## orthorhombic LaS3Sc [Pnma, #62], temperature: 300
r2SCAN results
maximum directional lattice thermal conductivity at room temperature from the Boltzmann transport equation with r2SCAN: 2.68 W/(m K)
isotropic average of the lattice thermal conductivity tensor at room temperature without isotopic disorder (phonon Boltzmann equation, r2SCAN meta-GGA): 2.44 W/(m K)
4-phonon to total scattering rate ratio for heat-carrying modes (phonon BTE, r2SCAN, 300 K): 9.7 %
phonon mean free path at which the normalized cumulative κL reaches 0.5 (BTE with r2SCAN, T = 300 K): 31.3 nm
a-axis lattice thermal conductivity at room temperature (r2SCAN, phonon BTE): 2.68 W/(m K)
lattice contribution to the thermal conductivity along b at room temperature (Boltzmann transport, r2SCAN meta-GGA): 2.50 W/(m K)

## tetragonal CdSSe4Zn4 [I-4, #82], temperature: 300
r2SCAN results
maximum directional lattice thermal conductivity at room temperature from the Boltzmann transport equation with r2SCAN: 7.85 W/(m K)
isotropic average of the lattice thermal conductivity tensor at room temperature without isotopic disorder (phonon Boltzmann equation, r2SCAN meta-GGA): 7.75 W/(m K)
4-phonon to total scattering rate ratio for heat-carrying modes (phonon BTE, r2SCAN, 300 K): 11.6 %
phonon mean free path at which the normalized cumulative κL reaches 0.5 (BTE with r2SCAN, T = 300 K): 203.8 nm
a-axis lattice thermal conductivity at room temperature (r2SCAN, phonon BTE): 7.85 W/(m K)
lattice contribution to the thermal conductivity along b at room temperature (Boltzmann transport, r2SCAN meta-GGA): 7.85 W/(m K)

## trigonal CaO8Zn7 [P3m1, #156]
r2SCAN results
maximum directional lattice thermal conductivity at room temperature from the Boltzmann transport equation with r2SCAN: 13.66 W/(m K)

## monoclinic Al2GaP3 [Cc, #9]
r2SCAN results
maximum directional lattice thermal conductivity at room temperature from the Boltzmann transport equation with r2SCAN: 39.93 W/(m K)

## monoclinic Al2CaO4 [P21/m, #11]
r2SCAN results
maximum directional lattice thermal conductivity at room temperature from the Boltzmann transport equation with r2SCAN: 21.60 W/(m K)
r2SCAN gain in phonon thermal conductivity at room temperature with all elements monoisotopic: 0.84 %

## InGa7As8 [F-43m]
r2SCAN results
maximum directional lattice thermal conductivity at room temperature from the Boltzmann transport equation with r2SCAN: 24.94 W/(m K)

## monoclinic O4ScY [C2/m, #12]
r2SCAN results
maximum directional lattice thermal conductivity at room temperature from the Boltzmann transport equation with r2SCAN: 14.62 W/(m K)

## scheelite-type NaNdO8W2 [I-4, #82]
r2SCAN results
maximum directional lattice thermal conductivity at room temperature from the Boltzmann transport equation with r2SCAN: 2.29 W/(m K)

## Mg3ZnO4 [Cm]
r2SCAN results
maximum directional lattice thermal conductivity at room temperature from the Boltzmann transport equation with r2SCAN: 41.52 W/(m K)

## tetragonal In2MgTe4 [I-4, #82]
r2SCAN results
maximum directional lattice thermal conductivity at room temperature from the Boltzmann transport equation with r2SCAN: 3.60 W/(m K)

## tetragonal CuInMg2Se4 [I-42m, #121], temperature: 300
r2SCAN results
maximum directional lattice thermal conductivity at room temperature from the Boltzmann transport equation with r2SCAN: 7.09 W/(m K)
isotropic average of the lattice thermal conductivity tensor at room temperature without isotopic disorder (phonon Boltzmann equation, r2SCAN meta-GGA): 6.78 W/(m K)
4-phonon to total scattering rate ratio for heat-carrying modes (phonon BTE, r2SCAN, 300 K): 21.0 %
phonon mean free path at which the normalized cumulative κL reaches 0.5 (BTE with r2SCAN, T = 300 K): 90.7 nm
a-axis lattice thermal conductivity at room temperature (r2SCAN, phonon BTE): 7.09 W/(m K)
lattice contribution to the thermal conductivity along b at room temperature (Boltzmann transport, r2SCAN meta-GGA): 7.09 W/(m K)

## tetragonal CaHgS4Zn2 [I-42m, #121]
r2SCAN results
maximum directional lattice thermal conductivity at room temperature from the Boltzmann transport equation with r2SCAN: 1.88 W/(m K)

## tetragonal AsGaGe2 [I-42d, #122]
r2SCAN+rVV10 results
maximum directional lattice thermal conductivity at room temperature from the Boltzmann transport equation with r2SCAN: 28.05 W/(m K)
increase in lattice thermal conductivity on isotopic purification at room temperature (dispersion-corrected r2SCAN): 4.88 %

## tetragonal AgAsCu2Te4 [I-4, #82], temperature: 300
r2SCAN results
remark: without scattering by electrons; metallic, and in good metals electrons carry most of the heat; the lattice part leaves out scattering by electrons, so may be too high
maximum directional lattice thermal conductivity at room temperature from the Boltzmann transport equation with r2SCAN: 2.43 W/(m K)
isotropic average of the lattice thermal conductivity tensor at room temperature without isotopic disorder (phonon Boltzmann equation, r2SCAN meta-GGA): 2.30 W/(m K)
a-axis lattice thermal conductivity at room temperature (r2SCAN, phonon BTE): 2.43 W/(m K)
lattice contribution to the thermal conductivity along b at room temperature (Boltzmann transport, r2SCAN meta-GGA): 2.43 W/(m K)
c-axis lattice thermal conductivity at room temperature from the Boltzmann transport equation with r2SCAN: 2.01 W/(m K)

## monoclinic AsSe2 [C2, #5]
r2SCAN+rVV10 results
maximum directional lattice thermal conductivity at room temperature from the Boltzmann transport equation with r2SCAN: 1.45 W/(m K)

## rhombohedral CdInPSe [R3m, #160]
r2SCAN+rVV10 results
maximum directional lattice thermal conductivity at room temperature from the Boltzmann transport equation with r2SCAN: 10.16 W/(m K)

## orthorhombic Al2O5Si [Pnnm, #58], temperature: 300, grain: 1
r2SCAN+rVV10 results
maximum directional lattice thermal conductivity at room temperature from the Boltzmann transport equation with r2SCAN: 16.51 W/(m K)
isotropic average of the lattice thermal conductivity tensor at room temperature without isotopic disorder (phonon Boltzmann equation, r2SCAN meta-GGA): 13.28 W/(m K)
4-phonon to total scattering rate ratio for heat-carrying modes (phonon BTE, r2SCAN, 300 K): 6.3 %
phonon mean free path at which the normalized cumulative κL reaches 0.5 (BTE with r2SCAN, T = 300 K): 57.5 nm
a-axis lattice thermal conductivity at room temperature (r2SCAN, phonon BTE): 8.25 W/(m K)
lattice contribution to the thermal conductivity along b at room temperature (Boltzmann transport, r2SCAN meta-GGA): 14.91 W/(m K)
expt.: thermal conductivity 7.57 W/(m K) (andalusite, 298 K, natural)

## calcite-type BGaO3
r2SCAN results
maximum directional lattice thermal conductivity at room temperature from the Boltzmann transport equation with r2SCAN: 17.53 W/(m K)

## tetragonal MgS2Zn [P-4m2, #115]
r2SCAN+rVV10 results
maximum directional lattice thermal conductivity at room temperature from the Boltzmann transport equation with r2SCAN: 19.18 W/(m K)

## orthorhombic Hf3NPt [Pnma, #62], temperature: 300
r2SCAN results
remark: without scattering by electrons; metallic, and in good metals electrons carry most of the heat; the lattice part leaves out scattering by electrons, so may be too high
maximum directional lattice thermal conductivity at room temperature from the Boltzmann transport equation with r2SCAN: 4.41 W/(m K)
isotropic average of the lattice thermal conductivity tensor at room temperature without isotopic disorder (phonon Boltzmann equation, r2SCAN meta-GGA): 3.68 W/(m K)
a-axis lattice thermal conductivity at room temperature (r2SCAN, phonon BTE): 4.41 W/(m K)
lattice contribution to the thermal conductivity along b at room temperature (Boltzmann transport, r2SCAN meta-GGA): 3.53 W/(m K)
c-axis lattice thermal conductivity at room temperature from the Boltzmann transport equation with r2SCAN: 3.04 W/(m K)

## Cd3Ti2O7 [Cmc21]
r2SCAN results
maximum directional lattice thermal conductivity at room temperature from the Boltzmann transport equation with r2SCAN: 2.59 W/(m K)

## cubic AsPPt [P213, #198]
r2SCAN+rVV10 results
maximum directional lattice thermal conductivity at room temperature from the Boltzmann transport equation with r2SCAN: 49.42 W/(m K)

## chalcopyrite GeSb2Zn [I-42d, #122]
r2SCAN+rVV10 results
maximum directional lattice thermal conductivity at room temperature from the Boltzmann transport equation with r2SCAN: 16.96 W/(m K)
increase in lattice thermal conductivity on isotopic purification at room temperature (dispersion-corrected r2SCAN): 2.51 %

## monoclinic Ca2CoO6Ta [P21/m, #11], temperature: 300
r2SCAN results
maximum directional lattice thermal conductivity at room temperature from the Boltzmann transport equation with r2SCAN: 7.59 W/(m K)
isotropic average of the lattice thermal conductivity tensor at room temperature without isotopic disorder (phonon Boltzmann equation, r2SCAN meta-GGA): 7.23 W/(m K)
4-phonon to total scattering rate ratio for heat-carrying modes (phonon BTE, r2SCAN, 300 K): 4.0 %
phonon mean free path at which the normalized cumulative κL reaches 0.5 (BTE with r2SCAN, T = 300 K): 53.3 nm
a-axis lattice thermal conductivity at room temperature (r2SCAN, phonon BTE): 7.31 W/(m K)
lattice contribution to the thermal conductivity along b at room temperature (Boltzmann transport, r2SCAN meta-GGA): 7.59 W/(m K)